- Bi4Sb2Se4Te5 in P1, Si substituting for Sb (next to 4 Se and 2 Te), 1 in 4: HSE06+D3(BJ) calculated gap between filled and empty levels 0.000 eV
- orthorhombic Co-Cu-Ag compound Co7Cu2Ag in Amm2: PET-OMat-S (machine-learned potential) transverse speed of sound in a polycrystal 2.489 km/s, elastic Debye temperature 365.5 K
- ScIn2Ga2N5 in Cm, neutral In interstitial, 30-atom cell: MGGAC (remark: doubtful) calculated widest gap near the Fermi level 0.704 eV
- Cd5ZnSe5Te in Pmm2, neutral Se vacancy (site 4 of 5), 24-atom cell, from the pure elements: LDA formation energy 2.56 eV
- monoclinic Cd6Zn3HgSe2Te8 in Pm: Stillinger-Weber (force field) volume 30.9 Å³/atom
- triclinic Ta3Nb5As3P5 in P1: HSE06 density of states within about 0.4 eV of the Fermi level 0.140 states/eV per atom
- WC-type tantalum mononitride, P-for-N substitution, 1 out of 18: r²SCAN+SOC density of states within about 0.4 eV of the Fermi level 0.041 states/eV per atom
- trigonal Ir-Rh-Co compound Ir3Rh5Co8 in P3m1: HISS (remark: doubtful: the cell isn't fully relaxed) density of states within about 0.4 eV of the Fermi level 0.386 states/eV per atom, spin polarisation near the Fermi level -16.82 %, largest spin moment on one atom 2.503 μB
- (11-20)-oriented rhombohedral Ru-Ni-Cu compound RuNi2Cu surface in R3m, film thickness 6.4 Å: GAM work function 4.25 eV
- cubic Mn-Fe-Ir compound Mn2FeIr in Fm-3m: PBEsol+DMFT largest lasting moment of a d shell in the paramagnet 3.340 μB, largest instantaneous moment of a d shell 3.560 μB
- Mn-Zn compound Mn2Zn5, (001) film, ~10 Å thick ({11-23} of the parent hexagonal lattice), outermost Mn replaced by Ni: HSE06 density of states within about 0.2 eV of the Fermi level 0.324 states/eV per atom, spin polarisation near the Fermi level -10.92 %, largest spin moment on one atom 4.030 μB
- Zr2TiNi in P4mm: PBEsol volume 17.5 Å³/atom
- tetragonal Al5P2Sb3 in I-4m2, neutral Cu interstitial, supercell of 50 atoms: HSE06 calculated widest gap near the Fermi level 1.238 eV, calculated gap between filled and empty levels 0.000 eV
- (110)-oriented tetragonal zinc germanium nitride surface in I-42d, film thickness 4.8 Å: r2SCAN surface energy 1.97 J/m2
- Al3InO6 in C2/m: PBEsol formation energy -2.56 eV/atom
- orthorhombic rhodium silicide (Rh2Si) in Pnma, Al-for-Si substitution, 1 out of 8: SG4 density of states within about 0.4 eV of the Fermi level 0.673 states/eV per atom